Calculated properties

Formula  Space group  Theory  Result
C16H2O6N16Se18S2  P-1, #2  r2SCAN+D4  net magnetic moment μ 0.00 Bohr magnetons per atom
Ba2MgIrO6  R-3m  DFT (r2SCAN)  spin-spiral energy gain over the lowest collinear state 1.5 meV per magnetic atom; spin-spiral twist rate q 244 ° per nm; modulation period of the spiral spin structure 15 Å; angle away from parallel or antiparallel alignment for the spiral's nearest rotating spins 70 degrees